Calculated properties

1. ordered Mg₀.₇₅Zn₀.₂₅Se in I-42m, #121: r2SCAN cell parameter a 5.881 Å, cell length c 11.74 Å, density 3.714 g/cm^3, mean nearest-neighbor separation 2.509 Å
2. CuAgB2S4 in I-4: HSE06 calculated E_g^dir 3.053 eV
3. Y2MnCo2 in Immm: HSE06 (remark: doubtful) average volume per atom 21 Å³ per atom
4. CaSi2Al2 in P4/nmm, on the lattice of CaGa2Al2: r2SCAN+SOC DOS within ~0.2 eV of E_F 0.493 states/eV per atom
5. Cs₄TlCl₅ in I4, #79, -2.4% uniaxial strain along [100]: r2SCAN (remark: without LO-TO splitting) highest phonon wavenumber at q = 0 (without LO–TO splitting) 131 cm⁻¹
6. Zn2STe in R3m, +3% biaxial strain in the (10-10) plane: PBEsol average volume per atom 24 Å³ per atom
7. AgCuZnSiSe₄ in I-4, #82, +0.5% biaxial strain in the (100) plane: PBEsol average volume per atom 22 Å³ per atom
8. Pd₂Mg₃ in P-3m1, #164: PBEsol formation energy per atom -0.5 eV per atom
9. HfPbSe₃Te in P3m1, #156: rVV10 (remark: without LO-TO splitting) highest phonon wavenumber at q = 0 (without LO–TO splitting) 181 cm⁻¹
10. V₄GaGe in P4/mmm, #123, -1% biaxial strain in the (001) plane: PBEsol (remark: without LO-TO splitting) highest phonon wavenumber at q = 0 (without LO–TO splitting) 337 cm⁻¹
11. TiRh₂In in P4/mmm, #123: HSE06 DOS within ~0.2 eV of E_F 0.409 states/eV per atom, mean Fermi speed 4.969 10⁵ m/s
12. Gd₃ScC in Pm-3m, #221: r2SCAN net magnetization 4.8 Bohr magnetons per atom
13. TaPdNi₂Ge₂ in P4mm, #99: r2SCAN lowest ω_opt(Γ) (< 0 if imaginary) 84.93 cm⁻¹
14. ordered In₀.₅Ga₀.₅Sb₀.₇₅As₀.₂₅ in P3m1, #156, +3% biaxial strain in the (0001) plane: LDA average volume per atom 31 Å³ per atom
15. LaScNb₂O₈ in I-4, #82: HSE06+BSE (remark: doubtful) binding energy E_b of the lowest-energy direct exciton 0.640 eV, E_X (lowest bright state) 4.860 eV, refractive index n at 589 nm with electron-hole interaction 2.272
16. FeAl₂ in Fddd, #70: HSE06 calculated band gap 0.8 eV
17. Ag₂BiAsO₆ in C2, #5, +1.2% uniaxial strain along [100]: r2SCAN distance from Bi to its farthest first-shell neighbor 2.137 Å, average lateral strain -0.509 %
18. anti-K2NiF4-type Ca₄Bi₂O: PBEsol average volume per atom 26 Å³ per atom
19. BSeF in Amm2, #38, on the lattice of BSF: PBEsol+D3(BJ) calculated band gap 1.6 eV
20. PtAu₅ in Cmmm, #65, -2.4% biaxial strain in the (100) plane: EAM (force field) (remark: without LO-TO splitting) highest phonon wavenumber at q = 0 (without LO–TO splitting) 134 cm⁻¹
21. NaSnBr₃ in Cmc2₁, #36, +1.5% biaxial strain in the (010) plane: rVV10 E(ε) − E(0) 1.094 meV/atom, average in-plane stress (tensile positive) 0.355 GPa
22. rock-salt ZnO in Fm-3m, #225: PET-OMAD-S (machine-learned potential) isotropic Poisson ratio (VRH) 0.318, longitudinal wave velocity of the polycrystalline aggregate 6.195 km/s, speed of sound (shear waves, polycrystal) 3.202 km/s, θ_D from elastic constants 500.2 K [lab value: ZnO (P63mc): longitudinal speed of sound = 6.37 km/s (303 K); ZnO (wurtzite, P63mc): Poisson's ratio = 0.356 (single crystal, average computed from measured stiffnesses), transverse speed of sound = 2945 m/s, Debye temperature = 416 K (calorimetric, low-temperature limit)]
23. K2TeBr4I2 in I4/mmm: LDA average volume per atom 34 Å³ per atom
24. Rb₄SeSO₆ in P3m1, #156: PBEsol formation energy per atom -1.6 eV per atom